Calculated properties

We ran LDA+SOC on Li8AuCu in I4_1/a (biaxially strained by +0.5% in the (001) plane) and found that its DOS within ~0.4 eV of E_F is 0.356 states/eV per atom, its strain energy E_s is 0.135 meV atom⁻¹ and its mean in-plane stress (negative in compression) is 0.213 GPa.

When Sn2La5O12 in C2/m is calculated with BLYP, the DOS within ~0.4 eV of E_F is 0.868 states/eV per atom.